DFT results

crystal  symmetry  system  theory  distance between the Mo-Mo neighbours that the load stretches most (at 12.5% tensile strain) [Å]  distance between the Mo-Mo neighbours that the load stretches most (at 15% tensile strain) [Å]
Mo  Im-3m  ordered alloy with Si on 1 of 16 Mo sites, neutral Mo15Si cell of symmetry Pm-3m, in tension along [100], other stresses relaxed  r2SCAN meta-GGA  3.522  3.629